CuHgSBr (#26) by HSE06 -> calculated band gap 1.81 eV
ScSn<sub>2</sub>TaO<sub>6</sub> (#160) by r2SCAN -> formation energy -2.52 eV/atom
fluorite-type zirconium dihydride by r2SCAN -> magnetic moment 0.00 μB/atom
AlTaO4 (I41md) by r2SCAN -> mean energy of the longitudinal polar phonons 83 meV